First-principles data

Q: What does our DFT code (PBEsol) give for SiO2: α-quartz with 1 N and 3 O added, in charge state −1, structure 949cbf?
A: The energy relative to the starting structure is -6.68 eV.

Task: estimate the r2SCAN result for the (0001) surface of CaCu5-type SrCu5 [P6/mmm].
Answer: surface energy σ 1.26 J m⁻²

Q: What does G₀W₀@r2SCAN give for LiZn₂InO₄ [I4̄]?
A: The computed electronic energy gap Eg in the G0W0 approximation is 3.12 eV.

Q: What does RPBE give for the (001) surface of EuFe₂P₂ [I4/mmm]?
A: The ΔE_C (RPBE) is 2.41 eV, the ΔE_O (RPBE) is -1.25 eV and the RPBE adsorption energy difference E_ads(C) − E_ads(O) is 3.67 eV.

Task: estimate the VASP (PBE) result for dilute Bi in Rh (400 °C, −0.5 GPa) (remark: positive pressure is hydrostatic tension).
Answer: exchange barrier Eex 0.560 eV, ΔV_rel(solute) 9.51 Å3, hopping attempt frequency 2.08 THz and common logarithm of the diffusion constant of the solute in cm²/sec -21.78

Q: What does r2SCAN give for GaN: GaN with 2 N added, in charge state +1, structure a12789?
A: The energy relative to the starting structure is -0.31 eV.

Q: What does RPBE give for the (201) surface of Th₄Rh₄PbSn [P4/m]?
A: The ΔE_N (RPBE) is -0.91 eV.

Q: What does PBE give for Rh2GaTe [P4/nmm]?
A: The ΔEf is -0.46 eV per atom.

Q: What does HSE06 give for chalcopyrite lithium indium telluride?
A: The computed Eg is 2.31 eV.
In the lab, it shows a band gap of 1.46 eV (chalcopyrite).

Task: estimate the r2SCAN+rVV10 result for Na₃InCl₆ [P2₁/c].
Answer: ΔEf -1.88 eV per atom

Task: estimate the r2SCAN+rVV10 result for NbOF3 [R32].
Answer: computed smallest valence-to-conduction band separation at the same k-point 4.34 eV

Task: estimate the r2SCAN result for KNa₃Th₂P₄ [P3̄m1].
Answer: ΔEf -0.99 eV per atom